With r2SCAN, we obtain for WReB (Fddd) a density of 17.79 g/cm³, a cohesive energy of 7.49 eV/atom and a states at Fermi level of 0.38 per eV per atom. With r²SCAN+rVV10, we obtain for Li2Cu3Mn5Te10 (P2) a density of 5.16 g/cm³, an energy above competing phases of 116 meV/atom, a cohesive energy of 3.28 eV/atom and a states at Fermi level of 0.38 per eV per atom.